Sb2O2(CO3) (Cm) by r²SCAN+rVV10 → B/G ratio 1.67, longitudinal speed of sound 3.47 km/s, speed of sound (transverse waves) 2.00 km/s, Debye-averaged speed of sound 2.23 km/s, Debye temperature 274 K, κph,min 0.71 W/m-K